## Ga2Ir3Nb (P4/mmm)
r²SCAN results
perceptual lightness L*: 79
a* (CIELAB colour): -5
colour coordinate b*: 9
C* (CIELAB color): 10

## TlGa3Cl8 (C2/m)
r2SCAN+rVV10 results
cell volume per atom: 29.1 Å³/atom

## Ge2Ni2Y (I4/mmm)
r²SCAN results
ρλ along the worst axis: 12.4 ×10⁻¹⁶ Ω m²

## C14H30CuN8O2S2 (P-1)
r2SCAN+rVV10 results
cell volume per atom: 8.6 Å³/atom